First-principles data

Task: estimate the r2SCAN+rVV10 result for a neutral chlorine vacancy defect (Vac_Cl) in RhAg2Cl6 in No. 148 (36 atoms/cell).
Answer: DOS within ~0.4 eV of E_F 0.665 states/eV per atom